DFT results

With DFT-r2SCAN, we obtain for W2Mn3Si in R-3m a shear modulus of 158 GPa, a Young's modulus of 392 GPa, a Poisson ratio of 0.24, a density of 12.2 g/cm³, a hydrostatic bulk modulus of 252 GPa and a universal anisotropy index of 0.06.

With DFT-HSE06, we obtain for Rb3Na2IrO6 in C2/m a calculated least direct gap of 1.00 eV.

With DFT-HSE06, we obtain for NpPu2N3 in Immm a calculated band gap of 0.00 eV.

With r2SCAN+U, we obtain for RbMn(PO4)2 in P-1 an electron mass (at 23° from [1−11]) of 1.6 m_e, an electron mass (at 16° from [11−1]) of 2.7 m_e and an electron mass (at 29° from the normal to the ac plane) of 31 m_e.

With DFT-r2SCAN, we obtain for AuZn2Sn4 in R-3m a resistivity times mean free path along worst axis of 21.0 ×10⁻¹⁶ Ω m².

Calculations on ordered Hf0.2Zr0.8 in Imma with DFT-r2SCAN yield an interband ε2 (0.5 eV) of 80, an interband ε2 (0.75 eV) of 57, an interband ε2 (1 eV) of 36, an interband ε2 (1.25 eV) of 31, an interband ε2 (1.5 eV) of 30 and an interband ε2 (2 eV) of 23.

Calculations on ErW(CN)8·4H2O in P4/nmm with r2SCAN+rVV10 yield a hole mass (in the ab plane) of 17 m_e and a hole mass (along c) of 22 m_e.

With DFT-r2SCAN, we obtain for ordered Mg0.5Hg0.5S in R-3m a hole mass (in the ab plane) of 1.3 m_e and a hole mass (along c) of 1.0 m_e.

Calculations on K3PtP2 in C2/c with r2SCAN+rVV10 yield a mean Bader charge (K) of 0.76 e, a mean Bader charge (Pt) of -0.89 e and a mean Bader charge (P) of -0.69 e.

Calculations on Y2Rh4In3 in Cmce with DFT-r2SCAN yield a mean Bader charge (Y) of 1.69 e, a mean Bader charge (Rh) of -1.04 e and a mean Bader charge (In) of 0.26 e.

Calculations on Cs2NaCrCl6 in P-3m1 with r2SCAN+U+rVV10 yield a nearest neighbours (Cr–Cl) of 2.38 Å, a nearest neighbours (Na–Cl) of 2.68 Å and a nearest neighbours (Cs–Cl) of 3.57 Å.

With DFT-r2SCAN, we obtain for LaRhIrP2 in P4/nmm a wavelength (dip in reflectance) of 440 nm and a reflectance (dip in reflectance) of 38 %.

With DFT-r2SCAN, we obtain for TaNbFe in Ima2 a states at the Fermi level of 0.81 per eV per atom.

Calculations on Ba3MgW2O9 in C2 with r2SCAN+U yield an elastic constant (C11) of 249 GPa, an elastic constant (C12) of 84.9 GPa, an elastic constant (C13) of 85.9 GPa, an elastic constant (C22) of 258 GPa, an elastic constant (C23) of 84.5 GPa and an elastic constant (C33) of 251 GPa.

With DFT-r2SCAN, we obtain for DyCoSi2 in Cmcm a formation energy of -0.76 eV/atom.

With DFT-r2SCAN, we obtain for PdPt2Ag in R-3m a states at the Fermi level per eV per atom of its element (Pd 4d) of 1.33, a states at the Fermi level per eV per atom of its element (Pt 5d) of 0.98 and a states at the Fermi level per eV per atom of its element (Ag 4d) of 0.098.

Calculations on V4SiC2P in P-6m2 with DFT-r2SCAN yield a volume of 11.1 Å³/atom.

Calculations on AgP4N7 in Pmn2_1 with DFT-r2SCAN yield an electron effective mass of 1.30 m_e.

Calculations on Y2Ru in I4/mcm with DFT-r2SCAN yield an interband ε2 (3 eV) of 15 and an interband ε2 (5 eV) of 4.8.

Calculations on La4MgGa in Pm with DFT-r2SCAN yield a states at the Fermi level of 0.89 per eV per atom.

Calculations on Ta2NbSb in P42/mmc with DFT-r2SCAN yield an interband ε2 (3 eV) of 21 and an interband ε2 (5 eV) of 12.

Calculations on Ba2P7Cl in P2_1/m with r2SCAN+rVV10 yield a mean Bader charge (Ba) of 1.49 e, a mean Bader charge (P) of -0.31 e and a mean Bader charge (Cl) of -0.82 e.

With DFT-r2SCAN, we obtain for LaScSn in P4/nmm a colour CIELAB (L*) of 75, a colour CIELAB (a*) of -2, a colour CIELAB (b*) of 3 and a colour CIELAB (C*) of 4.

Calculations on CaY2Ni4Al2 in C2/m with DFT-r2SCAN yield a nearest neighbours (Ni–Al) of 2.37 Å, a nearest neighbours (Y–Ni) of 2.80 Å and a nearest neighbours (Ca–Ni) of 2.82 Å.

With r2SCAN+rVV10, we obtain for HfGeTe in P4/nmm an absorption of a small sphere in water (400 to 700 nm) of 9.0 μm²/μm³ and an absorption of a small sphere in water (700 to 1350 nm) of 9.0 μm²/μm³.

Calculations on Nb2VW in P4/mmm with DFT-r2SCAN yield a quadrupole coupling size (V) of 0.791 MHz, a highest NQR line (V) of 0.169 MHz, a field gradient Vzz (W) of -3.83 ×10²¹ V/m² and a field gradient's asymmetry (W) of 0.65.

Calculations on YNi4Ga in P-6m2 with DFT-r2SCAN yield an electrons per atom (filled shells, Y 4d) of 2.2, a band centre from the Fermi level (filled shells, Y 4d) of -2.76 eV, an electrons per atom (filled shells, Ni 3d) of 8.9, a band centre from the Fermi level (filled shells, Ni 3d) of -1.86 eV, an electrons per atom (filled shells, Ga 4s) of 1.2 and a band centre from the Fermi level (filled shells, Ga 4s) of -7.37 eV.

With r2SCAN+rVV10, we obtain for the 119Sn Mössbauer spectrum of Na3Sn2Cl7 in Cmc21 an isomer shift against CaSnO3 or SnO2 (Sn) of 4.05 mm/s, a quadrupole splitting (Sn) of 0.57 mm/s, a field gradient Vzz (Sn) of -6.80 ×10²¹ V/m² and a field gradient's asymmetry (Sn) of 0.23.

With r2SCAN+U, we obtain for TlBe2VF8 in R-3 an electron density of states mass of 34 m_e, an effective density of conduction states at 300 K of 4.9e+21 per cm³, a distance to the next conduction band of its spin of 2.17 eV, a distance to the conduction bottom of the other spin of 1.28 eV, a hole mass of 41 m_e and a hole density of states mass of 20 m_e.

With r2SCAN+U, we obtain for Co(SO4)F in P-1 an electron mass (at 19° from c) of 5.1 m_e, an electron mass (at 16° from [11−1]) of 7.8 m_e and an electron mass (at 18° from [1−10]) of 15 m_e.

Calculations on NiGe(BO3)2 in R-3 with r2SCAN+U yield a Curie Weiss temperature of 1.8 K.

With r2SCAN+rVV10, we obtain for TlSn5Br12 in C2/m a mean Bader charge (Tl) of 0.68 e, a mean Bader charge (Sn) of 1.23 e and a mean Bader charge (Br) of -0.57 e.